Calculations on the reaction HCOOH* → CHOH* + O* on Mo(110) precovered with 2.7 N(CH3)2 per nm² (1.12 nm² cell) with optB88-vdW//rev-vdW-DF2 (remark: the same calculation in rev-vdW-DF2 missed its lab check on clean surfaces' barriers; the barrier may be too high, as the path starts above the reactants' lowest state) yield a forward activation barrier from the adsorbed reactant of 0.31 eV, an E_a of the reverse step, with the products adsorbed apart as the reference of 1.59 eV and a ΔΔE_TS (covered − clean, each vs. gas phase) of 0.06 eV.
With r2SCAN+rVV10//rev-vdW-DF2, we obtain for HCOOH* → HCOO* + H* on Ir(111) at an hfac precoverage of 1.9 nm⁻² (1.61 nm² cell, hfac: hexafluoroacetylacetonate) (remark: the same calculation in rev-vdW-DF2 missed its lab check on clean surfaces' barriers) a forward activation barrier from the adsorbed reactant of 0.50 eV and an E_a of the reverse step, with the products adsorbed apart as the reference of 1.25 eV.
Calculations on the step CH₃OH* → CH₃O* + H* on p-cymene-precovered Ru(10-15) (0.6 p-cymene/nm²) (1.69 nm² cell, cymene: p-cymene) with RPBE//rev-vdW-DF2 (remark: the search may have missed a lower arrangement of the layer) yield a forward activation barrier from the adsorbed reactant of 0.76 eV and an E_a of the reverse step, with the products adsorbed apart as the reference of 1.61 eV.
With RPBE//rev-vdW-DF2, we obtain for the reaction RhCl(CO)* → RhCl* + CO* on Rh(211) precovered with 15.0 O per nm² (1.07 nm² cell) (remark: the surface itself rearranges; the layer rearranges into a higher form than its reference, and a lower one may exist; the search may have missed a lower arrangement of the layer) a forward activation barrier from the adsorbed reactant of 2.30 eV.